formula; space group; functional; result
Cs₂WOCl₅; I4mm, tetragonal; HSE06 hybrid DFT; calculated direct gap Eg^dir 2.76 eV
Zn₂MnSbO₆; P1, triclinic; r2SCAN+U; "calculated direct gap Eg^dir 1.55 eV; calculated band gap in the presence of spin-orbit coupling 1.55 eV"
K₂TlMnCl₈; P-1, triclinic; HSE06 hybrid DFT; "calculated direct gap Eg^dir 2.09 eV; calculated band gap in the presence of spin-orbit coupling 2.06 eV"
CsHgF₄; C2/c, monoclinic; HSE06 hybrid DFT; "calculated direct gap Eg^dir 2.17 eV; calculated band gap in the presence of spin-orbit coupling 2.10 eV"
Mg(BC₄N₄)₂·2H₂O; I-42d, tetragonal; HSE06 hybrid DFT; "calculated direct gap Eg^dir 7.31 eV; calculated band gap in the presence of spin-orbit coupling 7.30 eV"
Suzuki-phase Na₆MgBr₈; -; HSE06 hybrid DFT; "calculated direct gap Eg^dir 5.55 eV; calculated band gap in the presence of spin-orbit coupling 5.36 eV; calculated minimum direct band gap with spin-orbit coupling 5.36 eV"
AgIn₂AsSe₂; I-4m2, tetragonal; HSE06 hybrid DFT; "calculated direct gap Eg^dir 0.54 eV; calculated band gap in the presence of spin-orbit coupling 0.45 eV; calculated minimum direct band gap with spin-orbit coupling 0.45 eV"
Al₂Te₄O₁₁; P2₁/c, monoclinic; HSE06 hybrid DFT; "calculated direct gap Eg^dir 4.09 eV; calculated band gap in the presence of spin-orbit coupling 3.95 eV; calculated minimum direct band gap with spin-orbit coupling 4.04 eV"
Cs3VCl6·4H2O; Immm; r2SCAN+U; calculated direct gap Eg^dir 2.05 eV
Rb2SrMgH6; Fm-3m; HSE06 hybrid DFT; "calculated direct gap Eg^dir 4.28 eV; calculated band gap in the presence of spin-orbit coupling 3.94 eV"
CsNaPuCl₆; P-31c, trigonal; r2SCAN+rVV10; "calculated direct gap Eg^dir 1.27 eV; calculated band gap in the presence of spin-orbit coupling 1.35 eV"
TlAc(SeO₃)₂; R-3, rhombohedral; r2SCAN meta-GGA; "calculated direct gap Eg^dir 4.22 eV; calculated band gap in the presence of spin-orbit coupling 3.83 eV"
LaCuTeS; R-3m; HSE06 hybrid DFT; "calculated direct gap Eg^dir 1.74 eV; calculated band gap in the presence of spin-orbit coupling 1.54 eV; calculated minimum direct band gap with spin-orbit coupling 1.54 eV"
TlAgUS₃; Cmcm, orthorhombic; r2SCAN+rVV10; "calculated direct gap Eg^dir 0.62 eV; calculated band gap in the presence of spin-orbit coupling 0.00 eV"
Na2UO4; Pccn; r2SCAN meta-GGA; "calculated direct gap Eg^dir 2.28 eV; calculated band gap in the presence of spin-orbit coupling 1.83 eV"
C₄H₉Cl₃Sn; P2₁/m, monoclinic; r2SCAN+rVV10; "calculated direct gap Eg^dir 3.73 eV; calculated band gap in the presence of spin-orbit coupling 3.74 eV"